amorphous InGaZnO4 of low density (5.24 g/cm³), O atom (neighbours Ga at 1.98 Å (which has 5 O), In at 2.19 Å (4 O), In at 2.21 Å (5 O), In at 2.23 Å (5 O); 2.47 Å from the defect) at an O vacancy holding two H (charge 0; as two H on metals; the missing O was bonded to 2 In and 1 Ga; nearest metals Ga at 1.8 Å, In at 2.3 Å, In at 2.4 Å, Ga at 3.2 Å and Ga at 3.4 Å) / DFT (r2SCAN) (remark: such values missed their lab check; a learned potential made the glass) / C_Q (e²qQ/h) of ¹⁷O 1.13 MHz / quadrupole asymmetry parameter η 0.73
OH-terminated m-HfO2(-111) (terminal OH: 2.3 nm⁻², bridging OH: 2.3 nm⁻²), N atom (in C6H16HfN2; bonded to 2 C and Hf, and to Hf of the surface) of the adsorbed product of the step O-H* + O-Hf(NEtMe)3* → (O)2Hf(NEtMe)2* + HNEtMe (earlier: Hf(NEtMe)4 binds at O-H and loses NEtMe as HNEtMe), coverage 0.76 per nm² / HSE06 ΔSCF on r2SCAN+rVV10 geometries (remark: its lab check passed, but had no case like this; the product may have lower forms) / BE(N 1s) relative to E_vac of the surface prior to adsorption (single-line experimental calibration) 402.63 eV
aqueous species Fe(NH2OH)(H2O)5²⁺, octahedral, quintet, ligand bound by 1 O on N, protonated at amine N; ligand, in any protonation state: hydroxylamine / ωB97M-V/SMD//B3LYP-D4 with 12 explicit outer waters / total IAO charge on the outer water molecules 0.51 e
PdBi (P6_3/mmc), averaged over orientations, single crystal with fully diffuse surfaces / PBEsol + a Boltzmann size-effect model (remark: not checked against measurements; its bulk resistivity comes from a calculation that missed its lab check) / square-wire resistivity at 295 K and 5 nm linewidth 31.0 μΩ cm / square-wire resistivity at 295 K and 10 nm linewidth 21.0 μΩ cm / square-wire resistivity at 295 K and 20 nm linewidth 15.9 μΩ cm / square-wire resistivity at 295 K and 50 nm linewidth 12.9 μΩ cm
wurtzite AlN doped with Hf (6.25% of cation sites), charge-compensated by cation vacancies (2.08% of cation sites), (0001) film at -2% biaxial strain, one quasi-random Al44Hf3N48 cell, single domain / r2SCAN+rVV10 (remark: this method missed its lab check) / d33,f along the film normal 3.33 pm/V
gas-phase reaction e + AlFI2 → AlFI + I⁺ + 2e / r2SCAN-D4//ωB97X-D3(BJ) (remark: not checked against measurements) / thermochemical threshold at 0 K 13.71 eV
dissociation of CHC(CH)N* into CHCCH* and N* on the Si-terminated CoSi2(111) surface precovered with 16.1 Si atoms/nm², 1.12 nm² cell / harmonic transition-state theory on rev-vdW-DF2 (remark: this method missed its lab check on clean surfaces' barriers; the surface itself rearranges; the products may have a lower form, or attract) / log10(k_rev/s⁻¹) at 300 °C, per site at unit coverages 2.1
2×1-reconstructed (100) face of germanium with each row consisting of identically oriented OH–Ge–Ge–H dimers, band of the bend of GeH bonded to three Ge (the higher in wavenumber of 2 such; one mode per cell) at the reacting site after the step O-H* + Hf(NMe2)4 → O-Hf(NMe2)3* + HNMe2, 1.3 nm² cell / DFT (PBEsol) (remark: not checked against measurements; the product may have lower forms; rough, from few k-points) / total in-plane IR intensity per cell (both components added) 670 km/mol
NH3 on the SrO-terminated, hydroxylated tetragonal SrTiO3(001) surface (3.3 nm⁻² OH bridging two Sr atoms, 3.3 nm⁻² lattice OH), coverage 0.83 per nm², intact / r2SCAN+rVV10 (remark: the real surface's reconstruction is left out; the surface is metastable, as it has a lower form) / d_min(N_ads-Sr_surf) 2.75 Å / smallest H-acceptor separation among adsorbate-donated N-H···O hydrogen bonds 2.08 Å / maximum change in N–H bond length upon adsorption 0.015 Å
gas-phase reaction La(iPr-fmd)3 + NH3 → La(NH2)(iPr-fmd)2 + HiPr-fmd, iPr-fmd: N,N'-diisopropylformamidinato / transition-state theory on ωB97M(2)//PBE0-D3(BJ) (remark: not checked against measurements; the saddle lies below the separated products; the barrier from the reactants' complex may be much higher) / log10 of the pseudo-first-order rate constant in s⁻¹ at 100 Pa of co-reactant and 200 °C -2.3 / log10 of the pseudo-first-order rate constant in s⁻¹ at 100 Pa of co-reactant and 300 °C 0.1 / log10 of the pseudo-first-order rate constant in s⁻¹ at 100 Pa of co-reactant and 400 °C 1.6
free-standing (100) film of 6 cation layers cut from body-centred tetragonal (P42/mnm) GaN, indexed on a 5.5 × 5.5 × 3.2 Å cell, 2×1 cell, with 2 HF taken up on each face per 35 Å² cell / one-shot HSE06 on r2SCAN+rVV10 orbitals and geometries (remark: not checked against measurements; sensitive to the arrangement of H; the k-mesh can miss a band edge) / ionization energy averaged over both surfaces 8.71 eV / Eea averaged over the two sides 5.26 eV / calculated E_gap (counting any surface states) 3.45 eV
Al(hfac)Cl2 adsorbed on Al-terminated θ-CuAl2(001), hfac: hexafluoroacetylacetonate / detailed balance with unit sticking on r2SCAN+rVV10//rev-vdW-DF2 (remark: the same calculation in rev-vdW-DF2 missed its lab check on binding energies) / log₁₀ of the desorption rate coefficient in s⁻¹ at 200 °C -9.6 / log₁₀ of the desorption rate coefficient in s⁻¹ at 300 °C -4.7 / log₁₀ of the desorption rate coefficient in s⁻¹ at 400 °C -1.2